| Compound | Symmetry | Method | Result | expt. |
|---|---|---|---|---|
| 2H-lead iodide | - | r2SCAN meta-GGA | ε_inf 5.66 | electronic permittivity 5.9 (2H, along c) |
| SrMg2Se3 | Cmc21 | r2SCAN meta-GGA | ε_inf 4.11; minimum optical phonon frequency at q = 0 49 cm-1; highest Γ-point phonon frequency including LO–TO splitting 337 cm-1; mean wavenumber of the polar vibrational modes 119 cm-1 | - |
| Li2Be(CN2)2 | P42/mcm | HSE06 hybrid DFT | ε_inf 2.59; minimum optical phonon frequency at q = 0 64 cm-1; highest Γ-point phonon frequency including LO–TO splitting 2308 cm-1 | - |
| RbLuS2 | R-3m | r2SCAN meta-GGA | ε_inf 4.53; minimum optical vibrational frequency 71 cm-1; maximum vibrational wavenumber 295 cm-1 | - |
| ZnHfF6 | R-3 | r2SCAN meta-GGA | ε_inf 2.20; minimum optical phonon frequency at q = 0 91 cm-1; highest Γ-point phonon frequency including LO–TO splitting 651 cm-1 | - |
| RbNaSiF6 | F-43m | r2SCAN meta-GGA | ε_inf 1.84; minimum optical vibrational frequency -63 cm-1; highest Γ-point phonon frequency including LO–TO splitting 805 cm-1 | - |
| Li2MgF4 | C2/m | r2SCAN meta-GGA | ε_inf 1.82; minimum optical vibrational frequency 53 cm-1; highest Γ-point phonon frequency including LO–TO splitting 699 cm-1; combined spectral width of the hyperbolic regions 295 cm-1; lowest IR-active phonon frequency 199 cm-1 | - |
| Zr(SCN)2S | C2/m | r2SCAN meta-GGA | ε_inf 4.74 | - |
| orthorhombic lanthanum yttrium oxide | - | r2SCAN meta-GGA | ε_inf 4.25; minimum optical vibrational frequency 64 cm-1; maximum vibrational wavenumber 612 cm-1 | - |
| Hf2(CN2)N2 | P-3m1 | r2SCAN meta-GGA | ε_inf 5.95; minimum optical phonon frequency at q = 0 116 cm-1; highest Γ-point phonon frequency including LO–TO splitting 2238 cm-1; mean wavenumber of the polar vibrational modes 212 cm-1 | - |
| KBaScF6 | Imm2 | r2SCAN meta-GGA | ε_inf 2.32; minimum optical vibrational frequency -156 cm-1; maximum vibrational wavenumber 524 cm-1 | - |
| LiLuO2 | R-3m | r2SCAN meta-GGA | ε_inf 3.69; minimum optical vibrational frequency 92 cm-1; highest Γ-point phonon frequency including LO–TO splitting 590 cm-1; frequency ω for in-phase motion of lithium and its periodic copies 280 cm-1 | - |
| Li2BaGeSe4 | I-42m | r2SCAN meta-GGA | ε_inf 5.18; minimum optical phonon frequency at q = 0 65 cm-1; highest Γ-point phonon frequency including LO–TO splitting 348 cm-1; mean wavenumber of the polar vibrational modes 128 cm-1 | - |
| Li5OBr3 | Immm | r2SCAN meta-GGA | ε_inf 3.20; minimum optical phonon frequency at q = 0 45 cm-1; highest Γ-point phonon frequency including LO–TO splitting 588 cm-1; mean wavenumber of the polar vibrational modes 72 cm-1 | - |
| LiTaN2 | R-3m | r2SCAN meta-GGA | ε_inf 8.53; minimum optical phonon frequency at q = 0 78 cm-1; highest Γ-point phonon frequency including LO–TO splitting 689 cm-1 | - |
| Zr2VO5(PO4) | C2/m | r2SCAN meta-GGA | ε_inf 3.80; minimum optical vibrational frequency -58 cm-1; highest Γ-point phonon frequency including LO–TO splitting 1196 cm-1; maximum principal refractive index n_max 2.03; maximum principal value of the zirconium Born effective charge tensor 7.54 e | - |
| TlSeCN | P4/nmm | r2SCAN meta-GGA | ε_inf 4.81 | - |
| Sn2SeI2 | P-3m1 | r2SCAN meta-GGA | ε_inf 10.12 | - |
| CsZnSb | P63/mmc | r2SCAN meta-GGA | ε_inf 9.30 | - |
| Mg2TiO4 | R3m | r2SCAN meta-GGA | ε_inf 3.69; minimum optical phonon frequency at q = 0 158 cm-1; highest Γ-point phonon frequency including LO–TO splitting 822 cm-1 | - |
| BaAgSb | P63/mmc | r2SCAN meta-GGA | ε_inf 12.49 | - |
| ZrV2O7 | R-3 | r2SCAN meta-GGA | ε_inf 3.58; minimum optical vibrational frequency 74 cm-1; highest Γ-point phonon frequency including LO–TO splitting 1019 cm-1; maximum principal refractive index n_max 1.91; maximum principal value of the zirconium Born effective charge tensor 8.03 e | - |
| CsLaW2O8 | P4/nnc | r2SCAN meta-GGA | ε_inf 3.31; minimum optical phonon frequency at q = 0 45 cm-1; highest Γ-point phonon frequency including LO–TO splitting 963 cm-1 | - |
| Li2TiO3 | Pmmn | HSE06 hybrid DFT | ε_inf 4.20; minimum optical phonon frequency at q = 0 62 cm-1; highest Γ-point phonon frequency including LO–TO splitting 879 cm-1 | - |
| TaRuAs | F-43m | r2SCAN meta-GGA | ε_inf 17.97; minimum optical vibrational frequency 179 cm-1; highest Γ-point phonon frequency including LO–TO splitting 305 cm-1; maximum principal refractive index n_max 4.24; average Born effective charge of Ru -6.91 e | - |
| Rb2W4O13 | P2 | r2SCAN meta-GGA | ε_inf 3.84; minimum optical phonon frequency at q = 0 52 cm-1; highest Γ-point phonon frequency including LO–TO splitting 986 cm-1; mean wavenumber of the polar vibrational modes 133 cm-1 | - |
| CsBi2ClF6 | P-3m1 | r2SCAN meta-GGA | ε_inf 3.26 | - |
| CsInO2 | I-42d | r2SCAN meta-GGA | ε_inf 3.53; minimum optical phonon frequency at q = 0 65 cm-1; highest Γ-point phonon frequency including LO–TO splitting 685 cm-1 | - |
| Rb3TeO4F | P-43m | r2SCAN meta-GGA | ε_inf 2.32; minimum optical phonon frequency at q = 0 45 cm-1; highest Γ-point phonon frequency including LO–TO splitting 825 cm-1 | - |
| delafossite AgTaN2 | R-3m | r2SCAN meta-GGA | ε_inf 11.60 | - |
| potassium octafluorotantalate | P63mc | HSE06 hybrid DFT | ε_inf 2.02; minimum optical phonon frequency at q = 0 31 cm-1; highest Γ-point phonon frequency including LO–TO splitting 640 cm-1 | - |
| Rb2GaAlF6 | Fm-3m | r2SCAN meta-GGA | ε_inf 2.40; minimum optical phonon frequency at q = 0 40 cm-1; highest Γ-point phonon frequency including LO–TO splitting 633 cm-1; mean wavenumber of the polar vibrational modes 94 cm-1 | - |